First-principles data

| Compound | Case | Theory | Remark | Result |
|---|---|---|---|---|
| amorphous In-Ga oxide (In:Ga = 2:1) | O atom (bonded to 2 In and 1 Ga; 2.76 Å from the defect) at interstitial H (charge -1; as a hydroxyl; nearest metals In at 2.5 Å, Ga at 2.7 Å, In at 2.8 Å, In at 2.8 Å and Ga at 2.9 Å) | HSE06 on r2SCAN geometries | such values missed their lab check; a learned potential made the glass; it may ionize in a larger cell; metals trap two of the electrons, and in HSE06 such forms are almost never as stable as charge +1; includes a lasting rearrangement of the glass | quadrupole coupling C_Q of ¹⁷O 4.19 MHz |
| amorphous Ga-Zn-O with Ga:Zn = 2:1 | O atom (bonded to 2 Ga and 1 Zn; 3.48 Å from the defect) at an O vacancy holding two H (charge +2; as one H on metal and a hydroxyl; the missing O was bonded to 2 Ga and 1 Zn; nearest metals Zn at 1.7 Å, Ga at 1.8 Å, Ga at 3.1 Å, Ga at 3.3 Å and Ga at 3.3 Å) | r2SCAN | such values missed their lab check; a learned potential made the glass; includes a lasting rearrangement of the glass | quadrupole coupling C_Q of ¹⁷O 5.11 MHz; field-gradient asymmetry η 0.31 |